Simulation summary

With DFT (LDA), we obtain for tetragonal ordered Cd0.25Hg0.75Br2 [P-42m] ((001) biaxial strain, ε = +2%) a calculated band gap of 1.22 eV.
With HSE06@PBE, we obtain for Na5LiS6 [Amm2] a calculated band gap of 1.68 eV.
Calculations on orthorhombic CaCsBr2I [Pmma] with PBEsol+D3(BJ) yield a calculated band gap of 3.79 eV.
With DFT-PBE, we obtain for ZnSe (at 3 gigapascals) a calculated band gap of 1.33 eV. In experiments on ZnSe (cubic, F-43m) at ambient pressure, the band gap is 2.8 eV.
With hybrid DFT (HSE06), we obtain for trigonal MgGe2Br6 [P-3m1] a calculated band gap of 3.10 eV.
With hybrid DFT (HSE06), we obtain for rhombohedral ZrBi2PbO6 [R32] (at 6 gigapascals) a calculated band gap of 1.56 eV.
With DFT (LDA), we obtain for CuInO2 [P4mm] (on the lattice of CuGaO2) a calculated band gap of 0.00 eV.
With r2SCAN+rVV10, we obtain for tetragonal SnZr2HfO8 [P-4m2] a calculated band gap of 3.14 eV.